Computed values

## Pt12CrHf3 (P4/mmm)
r2SCAN results
sizes of spin moments (with spin-orbit coupling, Cr): 3.38 μB
net spin moment (with spin-orbit coupling): 3.29 μB per formula unit

## GaIr2Ni5 (Fmmm)
r2SCAN results
sizes of spin moments (with spin-orbit coupling, Ni): 0.56 μB
sizes of spin moments (with spin-orbit coupling, Ir): 0.44 μB
net spin moment (with spin-orbit coupling): 3.47 μB per formula unit

## CuPbAs2O7 (P21/c)
r2SCAN+U results
sizes of spin moments (with spin-orbit coupling, Cu): 0.73 μB

## GaPt6Ni (P4/mmm)
r2SCAN results
sizes of spin moments (with spin-orbit coupling, Ni): 1.17 μB

## PuInSrBr6 (P-31c)
r2SCAN+rVV10 results
sizes of spin moments (with spin-orbit coupling, Pu): 4.64 μB
net spin moment (with spin-orbit coupling): 4.86 μB per formula unit

## Zn2FrF6 (P-31m)
r2SCAN results
sizes of spin moments (with spin-orbit coupling, Zn): 0.16 μB
net spin moment (with spin-orbit coupling): 0.99 μB per formula unit

## NpLi2N2 (P-3m1)
r2SCAN results
sizes of spin moments (with spin-orbit coupling, Np): 2.55 μB

## IrLa2K2O7 (R-3c)
r2SCAN results
sizes of spin moments (with spin-orbit coupling, Ir): 1.10 μB

## VNpLiO6 (P-1)
r2SCAN results
sizes of spin moments (with spin-orbit coupling, Np): 0.74 μB
net spin moment (with spin-orbit coupling): 0.93 μB per formula unit

## Pa3LiRb4Te8 (R-3m)
r2SCAN+rVV10 results
sizes of spin moments (with spin-orbit coupling, Pa): 1.12 μB
net spin moment (with spin-orbit coupling): 3.75 μB per formula unit

## Ca2AgNpO6 (C2/m)
r2SCAN results
sizes of spin moments (with spin-orbit coupling, Ag): 0.37 μB
sizes of spin moments (with spin-orbit coupling, Np): 0.88 μB

## WTiO4 (Cmmm)
r2SCAN+U results
sizes of spin moments (with spin-orbit coupling, W): 0.85 μB

## BiBa3O6 (R-3)
r2SCAN results
sizes of spin moments (with spin-orbit coupling, O): 0.16 μB
net spin moment (with spin-orbit coupling): 1.00 μB per formula unit

## PuYbSi2O7 (C2)
r2SCAN results
sizes of spin moments (with spin-orbit coupling, Yb): 0.54 μB
sizes of spin moments (with spin-orbit coupling, Pu): 3.94 μB

## PbGdAgTe3 (P21/m)
r2SCAN+rVV10 results
sizes of spin moments (with spin-orbit coupling, Gd): 7.00 μB

## Fe2BiSr3O9 (P-3m1)
r2SCAN+U results
sizes of spin moments (with spin-orbit coupling, Fe): 3.72 μB

## PuBiCl6 (R-3)
r2SCAN+rVV10 results
sizes of spin moments (with spin-orbit coupling, Pu): 4.53 μB
net spin moment (with spin-orbit coupling): 4.84 μB per formula unit

## Sn2MnTi8 (Immm)
r2SCAN results
sizes of spin moments (with spin-orbit coupling, Mn): 0.87 μB

## Eu2SiTe2S2 (P21/m)
r2SCAN+rVV10 results
sizes of spin moments (with spin-orbit coupling, Eu): 6.82 μB
net spin moment (with spin-orbit coupling): 13.91 μB per formula unit

## TiTa2Nb (F-43m)
r2SCAN results
sizes of spin moments (with spin-orbit coupling, Ti): 0.72 μB
sizes of spin moments (with spin-orbit coupling, Ta): 0.18 μB
net spin moment (with spin-orbit coupling): 1.17 μB per formula unit

## Ni2TlSe2 (I4/mmm)
r2SCAN results
sizes of spin moments (with spin-orbit coupling, Ni): 0.78 μB

## WTeBr9 (P21/m)
r2SCAN+U+rVV10 results
sizes of spin moments (with spin-orbit coupling, W): 0.72 μB

## PuPa2LiS4 (P2/m)
r2SCAN results
sizes of spin moments (with spin-orbit coupling, Pu): 4.58 μB
net spin moment (with spin-orbit coupling): 2.99 μB per formula unit

## RhCu2Ac3O9 (C2/m)
r2SCAN results
sizes of spin moments (with spin-orbit coupling, Cu): 0.62 μB
sizes of spin moments (with spin-orbit coupling, Rh): 0.59 μB

## ReFr2Br6 (Fm-3m)
r2SCAN+rVV10 results
sizes of spin moments (with spin-orbit coupling, Re): 1.93 μB

## Ti3NiPt2GaAl2 (Amm2)
r2SCAN results
sizes of spin moments (with spin-orbit coupling, Ti): 0.38 μB
net spin moment (with spin-orbit coupling): 0.51 μB per formula unit

## Sn2La3Ca (Ibam)
r2SCAN results
sizes of spin moments (with spin-orbit coupling, Ca): 0.19 μB
net spin moment (with spin-orbit coupling): 2.96 μB per formula unit

## IrPdLiF6 (P-31c)
r2SCAN results
sizes of spin moments (with spin-orbit coupling, Pd): 1.34 μB

## Ca2MgNpN4 (I4/mmm)
r2SCAN results
sizes of spin moments (with spin-orbit coupling, Np): 0.98 μB

## FeZr6Sb2 (P-62m)
r2SCAN results
sizes of spin moments (with spin-orbit coupling, Fe): 2.03 μB

## Sc2NiIr5B2 (P4/mbm)
r2SCAN results
sizes of spin moments (with spin-orbit coupling, Ni): 1.02 μB

## U2ZnBa3O9 (P-3m1)
r2SCAN+U results
sizes of spin moments (with spin-orbit coupling, U): 0.82 μB